DFT results

crystal & space group & case & method & result \\
\hline
RbYS$_{2}$ & R-3m, No. 166 & F$_{\mathrm{S}}$ center & HSE & (+/0) donor level above the valence band 3.20 eV; (+/0) donor level below the conduction band 0.07 eV \\
Ba$_{2}$P$_{2}$S$_{6}$ & P2$_{1}$/c, No. 14 & As$_{\mathrm{S}}$ center, Wyck. 4e, frac. coords [0.31, 0.53, 0.25] & r2SCAN+rVV10 with HSE06 band edges & (0/−) acceptor level above the valence band 1.94 eV; (0/−) acceptor level below the conduction band 2.36 eV \\